Calculated properties

At the optB88-vdW//rev-vdW-DF2 level, BHCl* → BCl* + H* on Rh(100) (remark: not checked against measurements) shows a reaction energy (each species adsorbed separately) of -0.84 eV.

At the r2SCAN+rVV10//rev-vdW-DF2 level, Zr(CH3)2* splitting into Zr(CH3)* and CH3* on the (110) facet of D0₂₃-ZrAl3, Al-terminated (remark: this method puts whole depositions too far uphill) shows a reaction energy (each species adsorbed separately) of 0.59 eV.

At the optB88-vdW//rev-vdW-DF2 level, the reaction CH3CH* + O* → CH3C* + OH* on Ir(100) (remark: not checked against measurements) shows a reaction energy (each species adsorbed separately) of -0.74 eV.